a-Si-Ca-O (cation ratio Si:Ca = 94:6) / r2SCAN+rVV10 (remark: a learned potential made the glass) / harmonic heat capacity (500 K): 0.961 J/(g K) / harmonic heat capacity (600 K): 1.03 J/(g K)
a-C:H (20 at.% H, 2.796 g/cc) / r2SCAN+rVV10 (remark: a learned potential made the glass; the glass is under strong stress) / harmonic heat capacity (100 K): 0.0679 J/(g K) / harmonic heat capacity (150 K): 0.185 J/(g K) / harmonic heat capacity (200 K): 0.341 J/(g K) / harmonic heat capacity (250 K): 0.518 J/(g K) / harmonic heat capacity (300 K): 0.700 J/(g K) / harmonic heat capacity (400 K): 1.04 J/(g K)
amorphous tin indium silicon oxide (Sn0.52In0.38Si0.1O1.81) / r2SCAN+rVV10 (remark: a learned potential made the glass) / harmonic heat capacity (100 K): 0.163 J/(g K) / harmonic heat capacity (150 K): 0.241 J/(g K) / harmonic heat capacity (200 K): 0.302 J/(g K) / harmonic heat capacity (250 K): 0.348 J/(g K) / harmonic heat capacity (300 K): 0.382 J/(g K) / harmonic heat capacity (400 K): 0.427 J/(g K)
a-Se-Si (43 at.% Si, balance Se) / r2SCAN+rVV10 (remark: a learned potential made the glass) / harmonic heat capacity (100 K): 0.230 J/(g K) / harmonic heat capacity (150 K): 0.294 J/(g K) / harmonic heat capacity (200 K): 0.337 J/(g K) / harmonic heat capacity (250 K): 0.365 J/(g K) / harmonic heat capacity (300 K): 0.383 J/(g K) / harmonic heat capacity (400 K): 0.404 J/(g K)
amorphous B58Si23N19 at 2.611 g/cm³ / r2SCAN+rVV10 (remark: a learned potential made the glass) / harmonic heat capacity (500 K): 1.25 J/(g K) / harmonic heat capacity (600 K): 1.34 J/(g K)
amorphous Ti37Zr27B20Si16 / r²SCAN (remark: a learned potential made the glass) / harmonic heat capacity (500 K): 0.478 J/(g K) / harmonic heat capacity (600 K): 0.487 J/(g K)
amorphous Si79Zr16Al5 oxynitride with 46% N / r2SCAN+rVV10 (remark: a learned potential made the glass) / harmonic heat capacity (100 K): 0.193 J/(g K) / harmonic heat capacity (150 K): 0.326 J/(g K) / harmonic heat capacity (200 K): 0.443 J/(g K) / harmonic heat capacity (250 K): 0.543 J/(g K) / harmonic heat capacity (300 K): 0.626 J/(g K) / harmonic heat capacity (400 K): 0.748 J/(g K)
amorphous hafnium titanium tungsten oxide (Hf0.5Ti0.33W0.17O2.17) / r2SCAN+rVV10 (remark: a learned potential made the glass) / harmonic heat capacity (500 K): 0.406 J/(g K) / harmonic heat capacity (600 K): 0.421 J/(g K)
a-As-Se-In (40 at.% Se and 15 at.% In, balance As) / r2SCAN+rVV10 (remark: a learned potential made the glass) / harmonic heat capacity (100 K): 0.213 J/(g K) / harmonic heat capacity (150 K): 0.254 J/(g K) / harmonic heat capacity (200 K): 0.273 J/(g K) / harmonic heat capacity (250 K): 0.283 J/(g K) / harmonic heat capacity (300 K): 0.288 J/(g K) / harmonic heat capacity (400 K): 0.294 J/(g K)
a-C:H (22 at.% H, 1.914 g/cc) / r2SCAN+rVV10 (remark: a learned potential made the glass) / harmonic heat capacity (500 K): 1.46 J/(g K) / harmonic heat capacity (600 K): 1.66 J/(g K)
a-SiC8.3N0.7 (3.096 g/cc) / r2SCAN+rVV10 (remark: a learned potential made the glass; the glass is under strong stress) / harmonic heat capacity (500 K): 1.14 J/(g K) / harmonic heat capacity (600 K): 1.29 J/(g K)
Co-Zr-Al-Si amorphous alloy (11 at.% Zr, 10 at.% Al and 5 at.% Si, balance Co) / r²SCAN (remark: a learned potential made the glass) / harmonic heat capacity (100 K): 0.235 J/(g K) / harmonic heat capacity (150 K): 0.316 J/(g K) / harmonic heat capacity (200 K): 0.359 J/(g K) / harmonic heat capacity (250 K): 0.382 J/(g K) / harmonic heat capacity (300 K): 0.396 J/(g K) / harmonic heat capacity (400 K): 0.411 J/(g K)
a-Se-Ge (38 at.% Ge, balance Se) / r2SCAN+rVV10 (remark: a learned potential made the glass) / harmonic heat capacity (500 K): 0.319 J/(g K) / harmonic heat capacity (600 K): 0.321 J/(g K)
amorphous In76Zn18Hf6 oxide / r2SCAN+rVV10 (remark: a learned potential made the glass) / harmonic heat capacity (100 K): 0.168 J/(g K) / harmonic heat capacity (150 K): 0.242 J/(g K) / harmonic heat capacity (200 K): 0.298 J/(g K) / harmonic heat capacity (250 K): 0.338 J/(g K) / harmonic heat capacity (300 K): 0.366 J/(g K) / harmonic heat capacity (400 K): 0.400 J/(g K)
amorphous Ge32Sb15Te53 / r2SCAN+rVV10 (remark: a learned potential made the glass) / harmonic heat capacity (500 K): 0.226 J/(g K) / harmonic heat capacity (600 K): 0.227 J/(g K)
amorphous Ta64Hf36 oxide / r2SCAN+rVV10 (remark: a learned potential made the glass) / harmonic heat capacity (100 K): 0.125 J/(g K) / harmonic heat capacity (150 K): 0.181 J/(g K) / harmonic heat capacity (200 K): 0.225 J/(g K) / harmonic heat capacity (250 K): 0.258 J/(g K) / harmonic heat capacity (300 K): 0.283 J/(g K) / harmonic heat capacity (400 K): 0.317 J/(g K)
amorphous Si38Ba28Pb22Te12 oxide / r2SCAN+rVV10 (remark: a learned potential made the glass) / harmonic heat capacity (100 K): 0.182 J/(g K) / harmonic heat capacity (150 K): 0.240 J/(g K) / harmonic heat capacity (200 K): 0.283 J/(g K) / harmonic heat capacity (250 K): 0.317 J/(g K) / harmonic heat capacity (300 K): 0.343 J/(g K) / harmonic heat capacity (400 K): 0.381 J/(g K)
Co-B-Hf amorphous alloy (13 at.% B and 7 at.% Hf, balance Co) / r²SCAN (remark: a learned potential made the glass) / harmonic heat capacity (500 K): 0.389 J/(g K) / harmonic heat capacity (600 K): 0.395 J/(g K)
a-SbSe / r2SCAN+rVV10 (remark: a learned potential made the glass) / harmonic heat capacity (100 K): 0.195 J/(g K) / harmonic heat capacity (150 K): 0.221 J/(g K) / harmonic heat capacity (200 K): 0.232 J/(g K) / harmonic heat capacity (250 K): 0.238 J/(g K) / harmonic heat capacity (300 K): 0.241 J/(g K) / harmonic heat capacity (400 K): 0.244 J/(g K)
a-SiAlZrON (32.1 at.% Si, 4.9 at.% Al, 3.7 at.% Zr, 20.2 at.% O and 39.2 at.% N) / r2SCAN+rVV10 (remark: a learned potential made the glass) / harmonic heat capacity (500 K): 0.876 J/(g K) / harmonic heat capacity (600 K): 0.936 J/(g K)
a-Se-Sb-Ag (35 at.% Sb and 15 at.% Ag, balance Se) / r2SCAN+rVV10 (remark: a learned potential made the glass) / harmonic heat capacity (500 K): 0.251 J/(g K) / harmonic heat capacity (600 K): 0.252 J/(g K)
a-Si0.203B0.456N0.342:H (21 at.% H, 2.786 g/cc) / r2SCAN+rVV10 (remark: a learned potential made the glass; the glass is under strong stress) / harmonic heat capacity (500 K): 1.32 J/(g K) / harmonic heat capacity (600 K): 1.46 J/(g K)
a-HfSiON (32.5 at.% Hf, 3.2 at.% Si, 50.2 at.% O and 14.1 at.% N) / r2SCAN+rVV10 (remark: a learned potential made the glass) / harmonic heat capacity (100 K): 0.115 J/(g K) / harmonic heat capacity (150 K): 0.168 J/(g K) / harmonic heat capacity (200 K): 0.211 J/(g K) / harmonic heat capacity (250 K): 0.243 J/(g K) / harmonic heat capacity (300 K): 0.268 J/(g K) / harmonic heat capacity (400 K): 0.300 J/(g K)
a-Zr-Si-O (cation ratio Zr:Si = 70:30) / r2SCAN+rVV10 (remark: a learned potential made the glass) / harmonic heat capacity (500 K): 0.617 J/(g K) / harmonic heat capacity (600 K): 0.643 J/(g K)